Compound; Case; Method; Remark; Result
a-SiO2 (4.1 OH/nm²); "tetrakis(dimethylamido)zirconium adsorbed on a full inhibitor layer of bis(dimethylamino)dimethylsilane (bound by SiMe2(NMe2)2 + H* → SiC4H12N* + C2H7N; 2.1 per nm²), slab cell with a surface area of 1.45 nm²"; transition-state theory on r²SCAN+rVV10; "not checked against measurements; one patch of a glass that a learned potential made; the slab has a lower form; with estimated vibrations"; log10 of the rate constant of molecular desorption in s⁻¹ (150 °C) 11.6
a-Al2O3 (7.2 OH/nm²); "MoO2Cl2 adsorbed on a full inhibitor layer of aniline (bound by aniline + OH* → C6H6N* + H2O; 4.5 per nm²), less one molecule per cell,, slab cell with a surface area of 1.11 nm²"; transition-state theory on r²SCAN+rVV10; "not checked against measurements; one patch of a glass that a learned potential made; the slab has a lower form; with estimated vibrations"; log10 of the rate constant of molecular desorption in s⁻¹ (250 °C) 12.2